Si(100)-(2×1), with one F on each dimer atom, etch step (*Si)SiF3 + H2O(g) → *SiH + SiF3(OH)(g) (H2O breaking the last Si-Si back bond; once the site has reacted with 2 F2), 1.18 nm² cell by r2SCAN+rVV10 (remark: this method missed its lab check on barriers; a higher saddle may lie on the way; may include the relief of strain in an etched pit; the saddle covers only a later part of the step; the saddle covers only part of the step) => reverse barrier from the adsorbed products 1.98 eV